formula	system	method	remark	isotropic ⁴³Ca hyperfine coupling a [MHz]	anisotropic ⁴³Ca hyperfine constant b (A∥ = a + 2b) [MHz]
alpha-aluminium oxide	(Ca_Al + Zr_Al) complex, charge +2, spin 1, about C1 symmetry, nucleus: Ca with 6 O at 2.06 to 2.37 Å, part of the defect, 4.08 Å from the atom with the most spin	DD-PBE0 on HSE06 geometries	the isotropic part lacks core polarization	-13.3	-1.76